SiI2OCH3(ads) → SiIOCH3(ads) + I(ads) on clean Si-terminated ZrSi2(021), axes c < a < b by rev-vdW-DF2 => r(Si···I) of the scissile bond in the transition structure 3.81 Å, modulus of the imaginary harmonic frequency of the transition structure on a rigid slab 102 cm⁻¹, net Bader charge on the adsorbate in the activated complex -0.79 e, ZPE correction to the forward barrier -0.02 eV